| crystal | case | functional | remark | initial-state energy relative to an isolated neutral dangling bond, gas-phase H₂ and a hole at the valence-band maximum of Si₀.₅Ge₀.₅ [eV] |
|---|---|---|---|---|
| SiO2 on Si0.5Ge0.5(001) strained to Si | Si dangling bond (backed by two Si and one Ge, a model of the Pb1 centre) near the interface, 1.0 Å into the Si0.5Ge0.5 from interface 1, total charge +1, reaction: Si-H + H in a bond of the channel → bare Si + H2 | DFT (r2SCAN) | one path at one site in one model; the reactants have a lower arrangement; the same calculation in HSE06 missed its lab check | 0.59 |